According to r²SCAN+rVV10, the band of the Si-O stretch of O bonded to Si and Sn (mixed with the Sn-O stretch of O bonded to Si and Sn; one mode per cell) at the reacting site after the step O-SiMe3* + Sn(NMe2)4 → O-Sn(NMe2)3* + SiMe3(NMe2) (earlier: SiMe3(NMe2) binds at O-H and loses NMe2 as HNMe2) on hydroxylated (101) face of α-cristobalite SiO2 with 4.9 OH nm⁻² present as single silanols (1.6 nm² surface cell) (remark: such values missed their lab check in r2SCAN+rVV10; the product may have lower forms) has a harmonic frequency ω of 1070 1/cm and a ν̃_harm with H replaced by ²H of 1073 1/cm.